Computed values

Ta4CuGa in P4/mcc, point defect Ti(Ta), substitution level 1/16
functional: r2SCAN
substitution energy E_sub: -0.14 eV